Formula	Symmetry	Case	Functional	Remark	Result
Zr4RuAlC2	P-6m2	(11-20) surface, 6.5 Å film	DFT (LDA)	doubtful: it includes the strain energy of another functional's geometry	surface energy 2.20 J/m2
Zr2Ir3Ni3	Pmmm	Co substituting for Ni (next to 6 Ir, 2 Ni and 4 Zr), 1 in 12	DFT-r2SCAN	-	lattice constant a 3.869 Å; lattice constant b 3.883 Å; lattice constant c 7.607 Å; mean distance from the doped site to its 12 nearest neighbours 2.717 Å; change in volume per atom -0.077 %
Pb2AlTaO6	Fm-3m	Zn substituting for Al, 1 in 4	DFT-HSE06	-	calculated widest gap near the Fermi level 3.862 eV; calculated gap between filled and empty levels 0.000 eV
Cs2Ca2PAs	P4mm	neutral Cs vacancy (next to 4 As, 4 Ca, 4 Cs and 2 P), 48-atom cell, from the pure elements	DFT (LDA)	doubtful: it includes the strain energy of another functional's geometry	defect formation energy 2.62 eV
HfGeO4	P4/nbm	neutral O vacancy, 48-atom cell	DFT-r2SCAN	-	largest shift of a host atom 0.326 Å
Zr3TaSe8	R-3m	two-dimensional structure, number of layers: 1	r2SCAN+D3(BJ)	-	mean distance to the nearest neighbour 2.638 Å; height between the outermost atoms 3.217 Å; lattice constant a 7.419 Å
AlInGa2O6	P31	-	DFT-r2SCAN	-	density 4.382 g/cm³; mean distance to the nearest neighbour 1.851 Å; lattice constant a 5.794 Å; lattice constant c 14.75 Å; mean distance from In to its 5 nearest neighbours 2.118 Å; mean distance from Al to its 5 nearest neighbours 1.868 Å
MnIn	P4/mmm	-	SevenNet-0 (machine-learned potential)	-	volume 17.9 Å³/atom
NiBF5	C2/c	S substituting for F (site 1 of 3), 1 in 20	DFT-HSE06	not the ground state	calculated widest gap near the Fermi level 2.760 eV; calculated gap between filled and empty levels 2.760 eV; net spin moment of the cell 9 μB; largest spin moment on one atom 1.803 μB
Ta8Nb	I4/mmm	(110) face, 13.9 Å thick	mBEEF	-	density of states within about 0.2 eV of the Fermi level 1.360 states/eV per atom
Pd3PtZnCd	I4/mmm	-	PET-OMat-S (machine-learned potential)	-	energy of formation -0.31 eV/atom
Fr2SnI4	I4/mmm	-	DFT-PBEsol	-	mean electron mass 0.14 m_e